RPBE on r2SCAN geometries run on Be at an Ni site in a-Ni55W45, arithmetic mean over sites (remark: not checked against measurements; a learned potential made the glass) finished: substitution energy (against bulk Be and bulk Ni) = -0.24 eV
HSE06-D3(BJ)//r2SCAN+rVV10 with a ωB97M-V cluster correction run on amorphous SiO2 with a free OH density of 1.4 nm⁻², etch step (*O)3Si(OH) + HF(g) + NH3(g) → (*O)3SiF + H2O(g) + NH3(g) (HF replacing OH, with NH3 as the proton's relay), Si site with initial Si-O bond lengths of 1.62, 1.64, 1.64 and 1.66 Å, cleavage of the 1.62 Å bond, 1.45 nm² surface cell (remark: r2SCAN+rVV10 missed its lab check on barriers; a higher saddle may lie on the way; a lower path may exist; one patch of a glass that a learned potential made; one site of one small amorphous model; other bonds change too; the barrier may be largely the molecule's release from another site; the saddle covers only part of the step; the surface is metastable, as it has a lower form) finished: activation barrier (from the adsorbed state) = 1.36 eV, transition-state energy (relative to the separated reactants) = -0.64 eV, overall barrier (largest rise from any state to a later one, desorption included) = 2.26 eV
rev-vdW-DF2 run on reaction Ru(acac)3* → Ru(acac)2* + acac* on Al-terminated RuAl(100) precovered with 2.5 CH3 per nm², 1.61 nm² cell, acac: acetylacetonate (remark: this method missed its lab check on clean surfaces' barriers; any barrier to entering the layer is left out; DFT didn't follow the whole path) finished: energy of the transition state relative to the gas-phase reactant = -3.50 eV
r2SCAN+rVV10 run on GaN(0001), with three F for every four top Ga atoms, after replacing 1.9 N per nm² by 3 F each, periodic surface cell, 1.05 nm² in area (remark: the polar slab has an unscreened field) finished: mean Bader charge (added F bonded to 2 Ga) = -0.76 e, mean F-Ga bond length (added F bonded to 2 Ga) = 1.977 Å
PW6B95-D3(BJ)//ωB97X-D3(BJ) run on the reactant complex of the gas-phase oxidative addition Pt(CH3)2(CO) + HI → PtH(CH3)2I(CO), singlet (remark: not checked against measurements) finished: enthalpy at 298 K relative to the separated reactants = -53.6 kJ/mol
r2SCAN run on Au segregated at the Σ9 (221)[1-10] symmetric tilt grain boundary in bcc Mo, solute swapped for a Mo atom 2.3 Å from the plane of the boundary, one per 0.89 nm² of boundary area (remark: this method missed its lab check) finished: segregation energy from a substitutional site in bulk Mo (negative if bound) = -1.00 eV
r2SCAN run on amorphous GaZnO_x (Ga/Zn = 1/1), Zn atom (bonded to 4 O; 3.91 Å from the defect) at an O vacancy holding one H (charge +1; as H on metal; the missing O was bonded to 2 Ga and 1 Zn; nearest metals Ga at 1.8 Å, Zn at 2.0 Å, Ga at 2.8 Å, Ga at 3.5 Å and Ga at 3.6 Å) (remark: such values missed their lab check; a learned potential made the glass; the sign means little, as η is near 1) finished: quadrupole coupling C_Q of ⁶⁷Zn = -16.1 MHz, field-gradient asymmetry η = 0.99
DD-RSH-CAM run on ordered AlSb0.75As0.25 (P-43m), ruthenium-on-aluminum substitution (Ru_Al), chemically ordered alloy finished: highest stable charge = 1 e
HSE06 run on V_As near the Al2O3/In0.5Ga0.5As(110) interface, 7.1 Å from interface 1 toward the In0.5Ga0.5As bulk, top (110) In0.5Ga0.5As/Al2O3 boundary, bonds to 2 Ga + 2 In (remark: one site in one model; one charge is only metastable; includes a wider rearrangement of the stack; this method missed its lab check; includes rebonding) finished: vertical level above valence band of In0.5Ga0.5As (charge -1 to -2) = 1.33 eV, relaxation energy after the vertical transition (charge -1 to -2) = 0.19 eV, mass-weighted displacement ΔQ between the charge states (-1/-2) = 14.6 amu^½ Å
r2SCAN run on Cl-doped wurtzite CdSe (P6₃mc) with Cl on 2.78% of the Se sites (4.9×10²⁰ cm⁻³), non-SOC calculation, ordered array of charge-neutral dopants, undoped r2SCAN+rVV10 cell parameters (remark: not checked against measurements) finished: Fermi level above the conduction band edge (undoped host with as many electrons in rigid bands) = 1.096 eV, density of states at the Fermi level (undoped host with as many electrons in rigid bands) = 1.1e+21 per eV per cm³
BEEF-vdW on rescaled rev-vdW-DF2 geometries run on inward diffusion of B at the Si-terminated NiSi2(111) surface, 2.0 B atoms/nm², from its most stable site on the surface to that up to 2.58 Å deep (remark: not checked against measurements; a lower route may have been missed; the saddle leads to a state with a displaced host atom) finished: overall barrier (without zero-point energy) = 0.74 eV
r2SCAN run on TaN (P-62m), rhodium-on-nitrogen substitution (Rh_N) finished: Bader charge of Rh = -1.22 e, magnetic moment of Rh = 0 μB, relaxation volume = 14.7 Å³, shortest Rh-Ta distance = 2.25 Å, shortest Rh-N distance = 2.79 Å
r2SCAN-D4//ωB97X-D3(BJ) run on gas-phase formation of SiH4 and BH2OCH3 from SiH3OCH3 and BH3 via ligand exchange (remark: not checked against measurements) finished: reaction enthalpy at 298 K = -75.3 kJ/mol
r2SCAN with half a core hole run on amorphous multicomponent oxide with In, Ga and Zn cations in a mole ratio of 1:2:1, O atom (neighbours Ga at 1.85 Å (which has 4 O), Ga at 1.95 Å (4 O), Ga at 1.97 Å (4 O); 2.09 Å from the defect) at an O vacancy (charge +2; the missing O was bonded to 2 Ga and 1 Zn; nearest metals Ga at 1.9 Å, Zn at 2.3 Å, Ga at 2.6 Å, Zn at 3.2 Å and Zn at 3.2 Å) (remark: such values missed their lab check; a learned potential made the glass) finished: shift of the onset of the O K-edge absorption (relative to the same atom without the defect) = -0.59 eV, shift of the centroid of the O K-edge absorption (relative to the same atom without the defect) = -0.27 eV
r2SCAN run on Nb interstitial in a-Ru46W28N26, starting positions at the largest voids, after relaxation, mean over sites (remark: this method missed its lab check; a learned potential made the glass; the glass settled further at some sites; single hops understate the barrier to diffusion) finished: barrier of the easiest single hop = 1.29 eV
DD-r2SCAN run on periclase (MgO), mercury-on-magnesium substitution (Hg_Mg), spin-polarized, total moment 0 μB at charge state 0 and 1 μB at charge state -1 (remark: such values missed their lab check) finished: emission width at 0 K (hole capture at charge -1) = 0.76 eV
LAK on r2SCAN geometries run on InGaZnO4 (space group R3m) doped with 1.4×10²¹ cm⁻³ P on 11.1% of the In sites, gallium and zinc occupying different crystal layers, neutral dopant superlattice, r2SCAN cell parameters of the undoped host, site symmetry m (Cs), SOC excluded (remark: not checked against measurements; another form is close in energy, and other methods may prefer it; the conduction band edge is ill-defined) finished: shift on doping of the lowest level into which the conduction band edge splits = -1.061 eV, spectral weight of the lowest level into which the conduction band edge splits = 32 %, shift on doping of the second-lowest level into which the conduction band edge splits = 0.375 eV, spectral weight of the second-lowest level into which the conduction band edge splits = 65 %
DD-PBE0 run on O interstitial in low-density amorphous InGaZnO4 (5.53 g/cm³), at a site where it rests at charge 0 as a peroxide ion, with O bonded to Ga at 1.86 Å, and O bonded to Zn at 2.12 Å, Zn at 2.14 Å, In at 2.22 Å, Fermi level at the conduction band minimum, against ½O2 (remark: a learned potential made the glass; not checked against measurements, and a related check on crystals missed; one site in one model; a lower form exists) finished: formation energy (charge -2) = -1.95 eV
PBEsol run on polar orthorhombic (Pca21) Hf0.5Zr0.5O2 with Ho on 12.5% of the cation sites and compensating vacancies on 3.12% of the O sites, stress-free, one quasi-random Hf14Zr14Ho4O62 cell, single domain, axis 1 the long one and 3 along the polarization as counted from fluorite (remark: not checked against measurements) finished: elastic constant C44 = 69 GPa, elastic constant C55 = 58 GPa, elastic constant C66 = 94 GPa
PBE0-D3(BJ)/SMD//B3LYP-D4 run on Si(OSiH3)(SiH3)2-H cluster (model of silicon's native oxide) with its Si-H bond oxidized by H2O2 and HCl in aqueous solution, +3 explicit H2O, [preassociated etchant] = 1 M, stepwise oxidation (remark: this method missed its lab check) finished: Gibbs energy of the reactant complex relative to the separated reactants (25 °C) = 31.4 kJ/mol, Gibbs energy of the intermediate relative to the separated reactants (adduct, 25 °C) = 105.5 kJ/mol, Gibbs energy of the second transition state relative to the separated reactants (H-O forms, Si-H breaks, O-O breaks and H transfer, 25 °C) = 102.6 kJ/mol, Gibbs energy of the product complex relative to the separated reactants (25 °C) = -422.3 kJ/mol
ωB97M-V/SMD//B3LYP-D4 run on reaction Si(C2H5)(CH3)2-OSiH3 + OH⁻ (aqueous Si–O cleavage, cluster model for silylated oxides or low-k films), microsolvated by 3 extra waters, 1 mol/L etchant, associative route (remark: this method missed its lab check) finished: Gibbs energy of the reactant complex relative to the separated reactants (25 °C) = 30.5 kJ/mol, Gibbs energy of the first transition state relative to the separated reactants (Si-O forms, 25 °C) = 70.1 kJ/mol, Gibbs energy of the intermediate relative to the separated reactants (adduct, 25 °C) = 65.4 kJ/mol, Gibbs energy of the second transition state relative to the separated reactants (Si-O breaks, 25 °C) = 67.4 kJ/mol, Gibbs energy of the product complex relative to the separated reactants (25 °C) = 2.2 kJ/mol
r2SCAN run on amorphous multicomponent oxide with In, Ga and Zn cations in a mole ratio of 3:2:1, O atom (bonded to 2 In and 1 Zn; 3.47 Å from the defect) at interstitial H (charge -1; as a hydroxyl; nearest metals Ga at 2.3 Å, In at 2.3 Å, In at 2.6 Å, In at 2.9 Å and Ga at 2.9 Å) (remark: not checked against measurements; a learned potential made the glass; it may ionize in a larger cell; metals trap two of the electrons, and in HSE06 such forms are almost never as stable as charge +1; without the cell's charged background, about 0.2 eV higher per unit of positive charge; with the core hole its sign may differ) finished: initial-state O 1s binding-energy shift (relative to its element's mean in the defect-free film) = -0.27 eV, initial-state O 1s binding-energy shift (relative to the same atom without the defect) = -0.01 eV
harmonic transition-state theory on r2SCAN+rVV10//rev-vdW-DF2 run on splitting of chemisorbed Al(CH3)F into adsorbed Al(CH3) and a fluorine adatom on Al-terminated Ni2Al3(10-11) (remark: the same calculation in rev-vdW-DF2 missed its lab check on barriers) finished: log10 of the forward rate constant in s⁻¹ (200 °C) = 7.7, log10 of the forward rate constant in s⁻¹ (300 °C) = 8.7, log10 of the forward rate constant in s⁻¹ (400 °C) = 9.4, log10 of the backward rate constant in s⁻¹ (300 °C, per site at unit coverages) = 6.1
r2SCAN run on hydrogen interstitial defect in a-In-Sb-O, In/Sb = 5/1, two H–In bonds (1.76 Å, 2.02 Å), first O neighbour of H at 2.29 Å, defect in the -1 charge state (remark: a learned potential made the glass; this method's wavenumbers just missed their lab check) finished: highest harmonic wavenumber of H = 1672 cm-1, Bader charge of H = -0.39 e